ordered MgNi₅As₁.₅P₀.₅ (space group C2, No. 5) was studied in HSE, where its calculated bandgap energy equals 0.00 eV.

Within r²SCAN, TaRhCu₄ (space group F4̄3m, No. 216) is found to have a calculated density of 11.81 g/cm3, an avg. NN distance rNN of 2.506 Å, a unit cell dimension a of 6.714 Å and an avg. NN distance at the Ta site (16 neighbors) of 2.815 Å.